Calculated properties

[DFT-HSE06] Ba2PbCeO6 (R-3, rhombohedral): net moment = 0.0 μB per atom